Au₃Pt [R3̄m]; OFR2; density of states within about 0.4 eV of the Fermi energy 0.394 states/eV per atom
Ga₂WNb₂Ta [P4mm], 1 + 1 superlattice; HSE06; density of states within about 0.4 eV of the Fermi energy 0.449 states/eV per atom
Al₄NiAg₂Co [Pmmm]; PBEsol; density of states within about 0.4 eV of the Fermi energy 0.375 states/eV per atom; near-E_F spin polarization -7.23 %; largest local magnetic moment (spin contribution) 0.317 μB; isotropic shear modulus μ (Hill approximation) 55.32 GPa; modulus of elasticity (Hill average) 146.2 GPa; Poisson's ratio (Voigt–Reuss–Hill average) 0.321
GaHg₃Sr₂Ba₂ [Pm], 2 + 2 superlattice; PBEsol; density of states within about 0.4 eV of the Fermi energy 0.811 states/eV per atom
ZrGe₂ [Fddd]; r2SCAN; density of states within about 0.4 eV of the Fermi energy 0.331 states/eV per atom
beta-AuTi₃ [Pm3̄n]; AM05; density of states within about 0.4 eV of the Fermi energy 1.103 states/eV per atom
ZnBa₂ [I4/mmm]; PBEsol; density of states within about 0.4 eV of the Fermi energy 0.981 states/eV per atom
WV4Al [F-43m]; r2SCAN; density of states within about 0.4 eV of the Fermi energy 1.180 states/eV per atom
Ni₂Pt₄CoMnFe₄ [P4mm], 2 + 2 superlattice; HSE06 (remark: doubtful: differences from other cells or methods may come from unequal k-meshes, smearings or other settings); density of states within about 0.4 eV of the Fermi energy 0.383 states/eV per atom; near-E_F spin polarization -42.65 %
ZrNi2SiGe [I4mm], 1 + 1 superlattice; r2SCAN; density of states within about 0.4 eV of the Fermi energy 0.589 states/eV per atom
Al₄CuCoTi₄ [P4mm], 2 + 2 superlattice; GAM; density of states within about 0.4 eV of the Fermi energy 0.818 states/eV per atom
InAlAg₂La [I4mm], 3 + 3 superlattice; PBEsol; density of states within about 0.4 eV of the Fermi energy 0.638 states/eV per atom
Lu₂La₂SiGeO [P4/mmm], 2 + 2 superlattice; PBEsol; density of states within about 0.4 eV of the Fermi energy 0.729 states/eV per atom
AlNb₆Sb [Pm3̄], 1 + 1 superlattice; PBEsol+SOC; density of states within about 0.4 eV of the Fermi energy 1.114 states/eV per atom
ZnTiHfN [P2/m], 1 + 1 superlattice; PBEsol; density of states within about 0.4 eV of the Fermi energy 0.508 states/eV per atom
NiCoPdMoGe₂ [P4mm], 1 + 1 superlattice; AM05 (remark: doubtful: the average over energy may be far from the value at the Fermi level itself, and can even change the other way); density of states within about 0.4 eV of the Fermi energy 0.894 states/eV per atom